DFT results

Compound; Symmetry; Case; Functional; Remark; Result
TiPtCu4; F-43m, No. 216; -; DFT-PBEsol; -; compression modulus 193 GPa
Pd3CuIn2; P4/mmm, No. 123; -; DFT-PBEsol; without LO-TO splitting; top zone-centre optical mode 189 cm^-1
Ba5Sb4; Cmce, No. 64; (001) face, film 13.5 angstroms in thickness; DFT-HSE06; -; "average distance from each atom to its closest neighbor 3.321 Å; distance between the top and bottom atomic planes of the slab 11.61 Å; closest atom–atom distance 2.854 Å"
TaWMo3S10; Cm, No. 8; isolated sheet, 2-layer-thick film; r2SCAN+D3(BJ); -; cleavage energy E_cl 0.5 J m-2
Sc3Zn4Si2; P-62m; (10-10) surface, 16.7 Å film; HISS; doubtful: it includes the strain energy of another functional's geometry; surface formation energy 1.6 J m-2
Ta4AlGe; I422; (100) surface, 6.2 Å film; DFT-HSE06; -; work function Φ 3.8 eV
Yb2Pd2In; P4/mbm, No. 127; Pb_{In} defect, 1 of 6 replaced; DFT-HSE06; doubtful; DOS within ~0.4 eV of E_F 0.390 states/eV per atom
Sc2AsSb; P63/mmc; Te substituting for Sb, 1 in 8; DFT (LDA); doubtful: it includes the strain energy of another functional's geometry; substitution energy E_sub -1.0 eV
Ba2CaAg2S4; C2/m, No. 12; -; DFT-r2SCAN; -; ΔE_f -1.7 eV atom⁻¹
La4YSn3; I4/mcm, No. 140; (101) face, film 8.3 angstroms in thickness; DFT-r2SCAN; -; work function Φ 3.1 eV
V2W6CN7; P3m1; P substituting for N (site 7 of 7), 4.76% P; DFT-HSE06; -; DOS within ~0.4 eV of E_F 0.344 states/eV per atom
Sc3NiAu2; P4/mmm, No. 123; Pt_{Au} defect, 1 of 8 replaced; r2SCAN+SOC; -; DOS within ~0.4 eV of E_F 0.654 states/eV per atom
lanthanum yttrium oxide; P-6m2, No. 187; -; MACE-MPA-0 (machine-learned potential); -; compression modulus 99 GPa
SrPd2Ga; P63/mmc, No. 194; (10-10) face, film 7.5 angstroms in thickness; DFT-r2SCAN; -; "average distance from each atom to its closest neighbor 2.678 Å; distance between the top and bottom atomic planes of the slab 6.224 Å; closest atom–atom distance 2.532 Å"
Zr4CoNi; I422, No. 97; (100) face, film 12.7 angstroms in thickness; v2-sregTM; -; DOS within ~0.2 eV of E_F 1.261 states/eV per atom
BaAu2P4; Fddd, No. 70; Sb_{P} defect, 1 of 16 replaced; DFT-HSE06; -; "computed max. energy gap near E_F 0.737 eV; computed energy gap between occupied and unoccupied states 0.737 eV"
ZrCoBC; P4/nmm; (100) surface, 10.1 Å film; SevenNet-0 (machine-learned potential); -; surface formation energy 2.2 J m-2
strontium disulfide; C2/c, No. 15; S_{i}⁰ defect, Sr-rich limit, 24-atom supercell; DFT-r2SCAN; -; formation enthalpy 3.6 eV
yttrium monosilicide; P21/m, No. 11; -; PET-MAD-S 1.6 (machine-learned potential); -; "G_Hill 61.34 GPa; modulus of elasticity (Hill average) 144.2 GPa; Poisson's ratio (Voigt–Reuss–Hill average) 0.176; speed of sound (longitudinal, polycrystalline) 5.907 km/s; transverse acoustic velocity v_T in polycrystalline form 3.706 km/s; elastic-constant Debye temperature T_D 435.2 K"
HfZrSeTe3; P1; -; rVV10; -; DOS within ~0.4 eV of E_F 0.260 states/eV per atom
dicalcium aluminate; Fmmm, No. 69; -; DFT-r2SCAN; -; "a-axis length 7.439 Å; cell parameter along the b axis 7.617 Å; unit cell dimension c 14.45 Å"
Nb2Pt; -; film with its surfaces parallel to the (101) planes, roughly 12 Å in thickness, outermost Nb sites occupied by V; DFT-r2SCAN; -; "DOS within ~0.2 eV of E_F 0.931 states/eV per atom; electron spin polarization in an energy window around E_F 7.88 %; maximum local spin moment 2.381 μB"
MnPd6In; P4/mmm, No. 123; Pb_{In} defect, 1 of 4 replaced; DFT-PBEsol; -; substitution energy E_sub 0.7 eV
LaYAl2; Fm-3m, No. 225; Zn_{Al} defect, 1 of 16 replaced; DFT (LDA); doubtful: it includes the strain energy of another functional's geometry; substitution energy E_sub 0.2 eV
In5GaTeSe5; Cm, No. 8; isolated sheet, 1 monolayer; TASK; doubtful; EA 3.6 eV
Hf3Ti3Si4; Amm2, No. 38; -; MS2; doubtful: it includes the strain energy of another functional's geometry; formation energy referenced to the P4/mbm phases of Hf3Si2 and Ti3Si2 32.37 meV per atom
LaCoIrGe2; I-4m2; neutral Co-on-Ge antisite, 25-atom cell; DFT-r2SCAN; doubtful; "average displacement of first-nearest-neighbor atoms away from the defect site -0.067 Å; largest displacement of a host atom 0.121 Å"
Ti8C2N; C2/m; -; DFT-PBEsol; -; average volume per atom 14 A^3/atom
MnP-type palladium monosilicide; -; (110) face, film 8.7 angstroms in thickness; r2SCAN+SOC; doubtful: it includes the strain energy of another functional's geometry; surface formation energy 1.4 J m-2
SrAuAs; I41md, No. 109; (110) face, film 7.7 angstroms in thickness; DFT-HSE06; doubtful: it includes the strain energy of another functional's geometry; surface formation energy 0.6 J m-2
Ga3AlPAs3; P3m1, No. 156; V_{Ga}⁰ defect (next to 3 As and 1 P), 32 atoms/cell; PBEsol+SOC; doubtful; total spin magnetic moment of the cell 0.918 μB
BaLaNO; R3m; (11-20) surface, 9.4 Å film; DFT-HSE06; -; surface formation energy 0.9 J m-2